Simulation summary

L12 VPd3, +1.5% [001] uniaxial strain
functional: GGA-PBEsol
density of states within about 0.2 eV of the Fermi level: 1.164 states/eV per atom
spin polarisation near the Fermi level: 88.50 %
largest spin moment on one atom: 1.314 μB
energy relative to the unstrained cell: 1.778 meV/atom
uniaxial stress, positive in tension: 2.695 GPa

Ca2RuPtO6 in C2/m
functional: vdW-DF-cx
density of states within about 0.2 eV of the Fermi level: 0.406 states/eV per atom
spin polarisation near the Fermi level: 10.11 %
largest spin moment on one atom: 0.928 μB

Mo4IrRhCu2 in P4/mmm
functional: r²SCAN
lattice constant a: 3.716 Å
lattice constant c: 8.186 Å
density: 11.84 g/cm³
mean distance to the nearest neighbour: 2.627 Å
shortest distance from Rh to its first shell of neighbours: 2.627 Å
longest distance from Rh to its first shell of neighbours: 2.763 Å

C24H15F6O8PSe8 in P-1, in the unit cell of C24H15F6O8PS8
functional: ωB97X
remark: doubtful
calculated band gap: 3.3 eV

Pb3Zn3Se4Te2 in P3m1
functional: r²SCAN
volume: 32 Å³ per atom

BaPdZn3 in Pm-3m
functional: r²SCAN
density of states within about 0.2 eV of the Fermi level: 0.442 states/eV per atom

AuCl3 in P21/c, under +1.5% shear between [001] and [010]
functional: rev-vdW-DF2
onset of strong absorption (10 per μm): 1.537 eV
reflectance at 589 nm: 28.37 %
refractive index at 589 nm: 2.243
extinction coefficient at 589 nm: 1.417
refractive index at 193 nm: 2.006
extinction coefficient at 193 nm: 0.272

Au3PO4 in P-43m
functional: PBEsol+D3(BJ)
volume: 14 Å³ per atom

PtS2Cl6 in P-1, at 4 GPa
functional: r2SCAN+D3(BJ)
volume: 21 Å³ per atom

C14H18Ag2Cl4N2 in C2/m, +1.5% biaxial strain in the (001) plane
functional: HSE06+D3
calculated band gap: 1.6 eV

Hf3FeNi2 in P4/mmm
functional: GGA-PBEsol
density: 12.91 g/cm³
mean distance to the nearest neighbour: 2.690 Å
lattice constant a: 3.095 Å
lattice constant c: 9.519 Å
mean distance from the Ni site to its 8 nearest neighbours: 2.712 Å

GaAl6NAs6 in Cm, -2.4% [100] uniaxial strain
functional: r²SCAN
energy relative to the unstrained cell: 3.043 meV/atom
uniaxial stress, positive in tension: -1.908 GPa

LiAgB2S4 in I-4
functional: vdW-DF-cx
mean electron mass: 0.46 electron masses

Si3Bi4 in P-43m, external pressure of 2 GPa
functional: GGA-PBEsol
volume: 29 Å³ per atom

Cs3H2F in Immm
functional: GW (G₀W₀@PBEsol)
calculated band gap: 5.0 eV

Pr2O3 in P-3m1
functional: GGA-PBEsol
lattice constant a: 3.780 Å
lattice constant c: 5.858 Å
density: 7.554 g/cm³
mean distance to the nearest neighbour: 2.342 Å
shortest distance from O to its first shell of neighbours: 2.277 Å
longest distance from O to its first shell of neighbours: 2.604 Å
measured: a = 3.851, c = 5.996 Å (hexagonal La2O3 type), density 7.07 g/cm³ (hexagonal, printed as relative density)

Fe13Ge3 in Pm-3m, ε_biax = -0.75% in the (001) plane
functional: r²SCAN
calculated band gap: 0.0 eV

Ag3NbS2Se2 in Cmm2
functional: r²SCAN
transverse speed of sound in a polycrystal: 1.548 km/s
elastic Debye temperature: 168.3 K

Pb3CdSe2Te2 in R-3m, ε_biax = +1.5% in the (11-20) plane
functional: HSE06
calculated band gap: 1.0 eV

Ca5Mg in C2/m
functional: GGA-PBEsol
volume: 37 Å³ per atom

PbMgSSe in R3m, R3m ordering, 50% unlike pairs
functional: SevenNet-0 (machine-learned potential)
energy relative to the R-3m order: -10.91 meV/atom

Na2SrSe2 in P-3m1, +1% biaxial strain in the (11-20) plane
functional: GGA-PBEsol
calculated band gap: 2.3 eV

TaNbWMo in P-43m
functional: PET-OMat-S (machine-learned potential)
energy of formation: -0.1 eV per atom

VMo3B4 in Pm
functional: HSE06
calculated band gap: 0.0 eV